| compound | symmetry | theory | remark | result |
|---|---|---|---|---|
| intermetallic YHfAl | P4/nmm, #129 | PBEsol | - | D(E) averaged from about 0.2 eV below to about 0.2 eV above EF 1.049 states/eV per atom; Hill shear modulus 29.06 GPa; isotropic Young's modulus in the Voigt–Reuss–Hill (VRH) scheme 76.99 GPa; elastic tensor component C11 100.4 GPa; elastic tensor component C12 69.78 GPa; elastic tensor component C13 51.37 GPa |
| BaCd5 | P6/mmm | LDA | doubtful | D(E) averaged from about 0.2 eV below to about 0.2 eV above EF 0.402 states/eV per atom |